non-crystalline In2O3, reaction In-O + H2S → In-SH + H-O of one molecule with one In-O bond, after reaction at a single typical 2.15 Å bond, target In originally 6-fold coordinated by O, leaving O 3-fold by In at 90° and 119° to the bond
functional: r2SCAN+rVV10
remark: a learned potential made the glass; other bonds change too; the molecule falls apart with no barrier
Bader charge on the attacked In atom: 1.89 e
leaving O Bader charge: -1.31 e
partial charge (Bader) on the molecule's S: -0.41 e
transferred-H Bader charge: 0.61 e

non-crystalline InGaZnO4, reaction In-O + H2 → In-H + H-O of one molecule with one In-O bond, at one 2.2 Å bond picked for a low transition state, with the attacked In bonded to 5 O, and the leaving O to 2 Zn and 2 In at angles of 103°, 104° and 105° to the bond, before the molecule comes
functional: r2SCAN+rVV10
remark: a learned potential made the glass
Bader charge on the attacked In atom: 1.90 e
leaving O Bader charge: -1.26 e